First-principles data

C14H28Co3N6O20P4 [P-1] was studied in r2SCAN+rVV10, where its single-crystal elastic constant C24 equals -1.5 GPa, its single-crystal elastic constant C25 equals 1.2 GPa, its single-crystal elastic constant C26 equals 0.9 GPa, its single-crystal elastic constant C34 equals 5.7 GPa, its single-crystal elastic constant C35 equals 14.8 GPa and its single-crystal elastic constant C36 equals 3.6 GPa. Within r2SCAN+rVV10, In2BiSe [I41/amd] is found to have an average partial charge on indium by Bader partitioning of 0.65 e, an average partial charge on bismuth by Bader partitioning of -0.36 e and an average partial charge on selenium by Bader partitioning of -0.94 e. In2Ba5 [Ibam] was studied in r²SCAN, where its total magnetic moment per atom equals 0.0 Bohr magnetons per atom. Ra2MnB6O12 [R-3] was studied in HSE, where its computed band gap equals 4.9 eV. Within r²SCAN, the 99Ru Mössbauer spectrum of Co3RuIr12 [P4/mmm] is found to have an isomer shift at Ru nuclei with respect to a metallic Ru absorber of -0.16 mm/s and a Ru quadrupole interaction eQV_zz of -0.02 mm/s. Within r2SCAN shifted to the HSE06 gap, PbMgC2O6 [R-3] is found to have a refractive index perpendicular to the c axis at 589 nm of 1.91 and a refractive index at 589 nm for light polarized along c of 1.72. TaHf2Ca3N6 [C2/m] was studied in r²SCAN, where its single-crystal elastic constant C46 equals 10.2 GPa. AlRuTh [Pnma] was studied in r²SCAN, where its Drude plasma frequency equals 3.33 eV, its Fermi-surface rms average of vF equals 4.27 ×10⁵ m/s, its ρλ equals 20.1 ×10⁻¹⁶ Ω m², its ħω_p,min equals 2.05 eV, its maximum plasma energy ħω_p equals 3.88 eV and its product of resistivity and electron mean free path along the most favourable axis equals 15.1 ×10⁻¹⁶ Ω m².